Computed values

* tetragonal V2CdO4: PBE calculated band gap 0.09 eV
* Ni4CuO8 in Cm: r2SCAN formation energy -0.94 eV per atom
* B4H4S6 in P1: r²SCAN+D4 formation energy -0.33 eV per atom
* ZnAuPdZr in F-43m: PBE shear modulus 14 GPa, Young's modulus 40 GPa
* MnAgCl4 in Fdd2: r²SCAN+U net magnetic moment 0.67 μB per atom
* PtTe2 in Pbca: r²SCAN+rVV10 net magnetic moment 0.00 μB per atom
* RaAgF6 in P-1: r²SCAN+rVV10 energy to give off F2 1.37 eV per molecule, mass that the first step gives off as F2 4.2 %
* PbLi3KO4 in I4/m: r2SCAN mass that the first step gives off as O2 2.2 %